First-principles data

PBE0-D3(BJ)//ωB97X-D3(BJ) predicts that the gas-phase dissociative ionization e⁻ + Zr(NMe2)3(SMe) → Zr(NMe2)3⁺ + SMe + 2 e⁻ (remark: not checked against measurements) has a 0 K thermochemical limit for the reaction of 8.92 eV.